compound  space group  theory  result  lab value
ZnAl<sub>2</sub>Se<sub>2</sub>S<sub>2</sub>  No. 5  r2SCAN meta-GGA  calculated density 3.59 g/cc; formation energy with respect to competing phases 9 meV per atom; E<sub>coh</sub> 3.89 eV per atom  -
HgBiSb  No. 12  r2SCAN+rVV10  calculated density 9.72 g/cc; formation energy with respect to competing phases 61 meV per atom; E<sub>coh</sub> 1.98 eV per atom; density of states at the Fermi energy 0.22 per eV per atom  -
half-Heusler YNiBi  F-43m  r2SCAN meta-GGA  calculated density 8.83 g/cc; formation energy with respect to competing phases -3 meV per atom; E<sub>coh</sub> 4.44 eV per atom  -
SmBiS<sub>3</sub>  No. 62  r2SCAN meta-GGA  calculated density 6.22 g/cc; formation energy with respect to competing phases 10 meV per atom  -
CaMg2Cu2  C2/m  r2SCAN meta-GGA  calculated density 3.37 g/cc; formation energy with respect to competing phases 50 meV per atom; E<sub>coh</sub> 2.74 eV per atom; density of states at the Fermi energy 0.43 per eV per atom  -
SrCaTe2  P-3m1  r2SCAN meta-GGA  calculated density 4.54 g/cc; E<sub>coh</sub> 4.08 eV per atom  -
ErCrTeO<sub>6</sub>  No. 163  HSE06 hybrid DFT  calculated density 6.80 g/cc; formation energy with respect to competing phases -17 meV per atom  -
Mo<sub>2</sub>Fe<sub>21</sub>C<sub>6</sub>  No. 225  r2SCAN meta-GGA  calculated density 8.22 g/cc; formation energy with respect to competing phases 164 meV per atom; E<sub>coh</sub> 5.20 eV per atom; density of states at the Fermi energy 0.56 per eV per atom  -
K<sub>2</sub>Ga<sub>3</sub>  No. 139  r2SCAN meta-GGA  calculated density 3.49 g/cc; formation energy with respect to competing phases -24 meV per atom; E<sub>coh</sub> 2.28 eV per atom  -
MnNiSi2  P21/m  r2SCAN meta-GGA  calculated density 5.66 g/cc; formation energy with respect to competing phases 102 meV per atom; E<sub>coh</sub> 4.62 eV per atom; density of states at the Fermi energy 0.32 per eV per atom  -
LiOH·H<sub>2</sub>O  No. 12  rev-vdW-DF2  calculated density 1.52 g/cc; formation energy with respect to competing phases -20 meV per atom  density = 1510 kg/m³, or 1.51 g/cm³ (monoclinic, 298 K)
Ga<sub>2</sub>AlTe<sub>3</sub>  No. 12  r2SCAN+rVV10  calculated density 4.92 g/cc; formation energy with respect to competing phases 0 meV per atom; E<sub>coh</sub> 3.32 eV per atom  -
TiCoPt<sub>2</sub>  No. 123  r2SCAN meta-GGA  calculated density 14.71 g/cc; formation energy with respect to competing phases -21 meV per atom; E<sub>coh</sub> 5.95 eV per atom; density of states at the Fermi energy 0.25 per eV per atom  -
HfTi<sub>3</sub>N<sub>4</sub>  No. 65  r2SCAN meta-GGA  calculated density 7.80 g/cc; formation energy with respect to competing phases 31 meV per atom; E<sub>coh</sub> 6.85 eV per atom; density of states at the Fermi energy 0.41 per eV per atom  -
YGe<sub>3</sub>  No. 63  r2SCAN meta-GGA  calculated density 6.15 g/cc; formation energy with respect to competing phases 41 meV per atom; density of states at the Fermi energy 0.30 per eV per atom  -
Cr<sub>3</sub>AlC<sub>2</sub> MAX phase  -  GGA-PBEsol  calculated density 5.70 g/cc; formation energy with respect to competing phases 80 meV per atom; density of states at the Fermi energy 0.78 per eV per atom  -